{"compound": "BaPdZn₂", "space_group": "Cmcm", "system": "(001) slab, 11.3 Å thick", "method": "HSE06", "work function φ [eV]": 3.35}
{"compound": "NbRuP", "space_group": "Pnma", "system": "(010) surface, 7.4 Å film", "method": "r2SCAN+SOC", "work function φ [eV]": 4.43}
{"compound": "V8N", "space_group": "P42/mnm", "system": "(100) surface, 17.2 Å film", "method": "LDA", "work function φ [eV]": 5.00}
{"compound": "CaTiIr₂Ge", "space_group": "I-4m2", "system": "(100) slab, 6.0 Å thick", "method": "PBEsol", "work function φ [eV]": 3.85}
{"compound": "ZrTi₂Nb₆", "space_group": "C2/m", "system": "(010) slab, 9.2 Å thick", "method": "HSE06", "work function φ [eV]": 4.45}
{"compound": "Au₅Zn₄Al", "space_group": "P4/mmm", "system": "(110) slab, 4.5 Å thick", "method": "r2SCAN", "work function φ [eV]": 4.64}
{"compound": "ScHf4Zn5", "space_group": "P4/mmm", "system": "(110) surface, 4.6 Å film", "method": "r2SCAN", "work function φ [eV]": 4.07}
{"compound": "RbPdF₆", "system": "(11-20)-oriented film, thickness: approx. 8 Å, indexing: ordered cell", "method": "PBEsol", "work function φ [eV]": 8.68}
{"compound": "HfTe", "space_group": "P-6m2", "system": "(11-20) slab, 11.1 Å thick", "method": "WC+SOC", "work function φ [eV]": 3.63}
{"compound": "Pd₂NiF₈", "space_group": "C2/m", "system": "(100) slab, 13.4 Å thick", "method": "PBEsol", "remark": "not the ground state", "work function φ [eV]": 6.86}
{"compound": "YNi₄Ga₂Al", "space_group": "R-3m", "system": "(10-10) slab, 4.6 Å thick", "method": "r2SCAN", "work function φ [eV]": 4.04}
{"compound": "Cs2Pt2NiSe4", "space_group": "Fmmm", "system": "(110) surface, 8.5 Å film", "method": "r2SCAN+rVV10", "work function φ [eV]": 4.17}
{"compound": "Sr₂CuFeO₃S", "space_group": "P4/nmm", "system": "(100) slab, 3.8 Å thick", "method": "PBEsol+SOC", "work function φ [eV]": 3.78}
{"compound": "Mo2S2SeTe", "system": "As substituting for S (site 2 of 2) in a sheet, 8.33% As", "method": "r2SCAN", "remark": "doubtful", "work function φ [eV]": 5.15}
{"compound": "Y₂Ni₂Sn", "system": "(100)-oriented film, ca. 7 Å thick, in the ordered crystal's own setting, outermost Ni sites occupied by Cu", "method": "PBEsol", "work function φ [eV]": 3.17}
{"compound": "Sc₅In₂Al", "space_group": "I4/mmm", "system": "(100) slab, 4.5 Å thick", "method": "HISS", "work function φ [eV]": 3.23}
{"compound": "Pb4SnSSe4", "space_group": "C2/m", "system": "(010) surface, 6.4 Å film", "method": "HSE06", "work function φ [eV]": 3.85}
{"compound": "Co₂Ni₇", "space_group": "P-31m", "system": "(11-20) slab, 6.4 Å thick", "method": "HSE06", "remark": "doubtful: the run may have ended in a false, metastable or unconverged electronic or spin state", "work function φ [eV]": 4.05}
{"compound": "TaIr", "space_group": "Pmma", "system": "(100) slab, 6.9 Å thick", "method": "mBEEF", "work function φ [eV]": 4.73}
{"compound": "MnRuCoSn", "space_group": "F-43m", "system": "(110) slab, 4.3 Å thick", "method": "N12", "work function φ [eV]": 4.17}
{"compound": "MgYAl4", "space_group": "Immm", "system": "(100) surface, 6.7 Å film", "method": "HSE06", "work function φ [eV]": 4.16}
{"compound": "Pt₃Ag₇", "space_group": "Pmm2", "system": "(110) slab, 9.2 Å thick", "method": "PBEsol", "work function φ [eV]": 4.98}
{"compound": "Sc₆RhAs₂", "space_group": "P-62m", "system": "(10-10) slab, 6.3 Å thick", "method": "HSE06", "work function φ [eV]": 3.04}
{"compound": "rock-salt ScSe", "system": "(110) slab, 15.3 Å thick", "method": "PBEsol", "work function φ [eV]": 3.25}